Crystal & Case & Method & Remark & Result \\
\hline
N in-diffusion at Ni/Si-terminated NiSi(010) & cell axes with b < a < c, weakest-bound atom of 5.2 N/nm² adsorbed (3 per cell), the other adatoms kept on the surface, from the most stable surface site into the most stable site within the top 2.15 Å & rev-vdW-DF2 + harmonic transition-state theory & not checked against measurements & log₁₀(k/s⁻¹) at 200 °C -12.7; log₁₀(k/s⁻¹) at 300 °C -8.2; log₁₀(k/s⁻¹) at 400 °C -5.1 \\
a-InGaO (In:Ga = 1:5) & Ga atom (bonded to 5 O at 1.86 to 2.00 Å), pristine, quenched model 7 & HSE06 on r²SCAN geometries & such values missed their lab check; a learned potential made the glass; the sign means little, as η is near 1 & ⁷¹Ga quadrupolar coupling constant C_Q -16.0 MHz \\
the aqueous conversion of [Co(NO3)(OH)(H2O)4]⁺ (octahedral, singlet, ligand bound by 1 O) to [Co(NO3)(OH)(H2O)4]⁺ (octahedral, quintet, ligand bound by 1 O) & ligand, in any protonation state: nitrate & LC-ωPBE-D3(BJ)/SMD//B3LYP-D4 with no outer waters & not checked against measurements; a closed shell was kept, though an open one is lower & change in standard Gibbs free energy at 25 °C 2.7 kJ/mol \\
yttrium interstitial in amorphous La$_{2}$O$_{3}$ & q = +3, cell-to-cell mean & r2SCAN meta-GGA & a learned potential made the glass & Bader charge of Y in the initial-state minimum before the hop 2.20 e; N↑ − N↓ in the initial state of migration 0.0 μ_B; nearest-neighbor distance of Y in the initial state of migration 2.20 Å; deformation energy of the glass, initial site of the hop 3.63 eV \\
amino-functionalized (001) facet of monoclinic-phase HfO$_{2}$, carrying 3.8 NH$_{2}$ bridges and 3.8 OH bridges per nm² & F atom (in C5HF6O2; bonded to C; one of 6 alike) of reacted hexafluoroacetylacetone (enol) (split into C5HF6O2 (on Hf) and H (on O)), areal coverage of 0.95 per square nanometer & r²SCAN on r²SCAN+rVV10 geometries & the surface is metastable, as it has a lower form; other products may be lower & Bader charge on F in the ground state -0.67 e; Q$_{Bader}$ of F (final state, incl. core-hole charge) 0.07 e; increase in the adsorbate's Bader electron population with the core hole (an overestimate of the charge transfer) 0.10; max–min spread in initial-state F 1s chemical shifts among like atoms 0.27 eV \\
wet chemical oxidation of the Si-Si bond of SiH$_{2}$(SiH$_{3}$)-SiH$_{3}$ (Si cluster model) with aqueous H$_{2}$O$_{2}$ & 6 extra explicit H2O, [etchant] = 1 M, multistep oxidation pathway & PBE0-D3(BJ)/SMD//B3LYP-D4 & this method missed its lab check & maximum Gibbs energy rise from the reactants or any minimum to a later transition state at 25 °C 107.2 kJ/mol; decadic logarithm of the Eyring–Polanyi rate per bond in s⁻¹ at 25 °C with etchant at 1 mol dm⁻³ -6.0 \\
ZnO & Na at an interstitial site, 1E20 defects/cc, defect charge +1, free-carrier scattering off & HSE06 (partly with r²SCAN force constants) + T-matrix and Boltzmann transport & the same calculation in r2SCAN missed its lab check on dopants that give free carriers; the defect's scattering is probably a little low & avg. phonon-defect relaxation rate 1/τ$_{def}$ (f = 1.5 THz) 2.0 ns⁻¹; avg. phonon-defect relaxation rate 1/τ$_{def}$ (f = 2 THz) 7.3 ns⁻¹; avg. phonon-defect relaxation rate 1/τ$_{def}$ (f = 3 THz) 59 ns⁻¹; avg. phonon-defect relaxation rate 1/τ$_{def}$ (f = 4 THz) 82 ns⁻¹ \\
sublimation Zn(C4H7)2(s) → Zn(C4H7)2(g) (C4H7 has SMILES [CH-]=C(C)C) & chain structure, space group P21, 16 formula units per primitive cell & r²SCAN+rVV10//rev-vdW-DF2 & the same calculation in rev-vdW-DF2 missed its lab check on differences between like compounds & ΔE$_{sub}$ (static, no vibrations) 115.5 kJ/mol; estimated sublimation enthalpy ΔH$_{sub}$ at 298 K (static ΔE$_{sub}$ − 2RT) 110.6 kJ/mol \\